Simulation summary

- Au₃Rb₂KSb₂ (R3̄m): r2SCAN meta-GGA a 6.493 Å, lattice constant c 21.85 Å